First-principles data

At the r²SCAN, from the optical spectrum level, TaVC (P3m1) shows an intraband plasma energy ħω_p of 2.93 eV.
At the r²SCAN+rVV10 level, Sc3AsTe2 (R-3m) shows a magnetic moment of 0.00 μB per atom.
According to r2SCAN, the (116) surface of ScMg2Zn (I4/mmm) has an electron work function of 3.67 eV.
According to r²SCAN, with independent particles, Fe2NiB (Pnma) has an Im(ñ) of the film at 193 nm of 1.86 and a n (film, λ = 193 nm) of 1.48.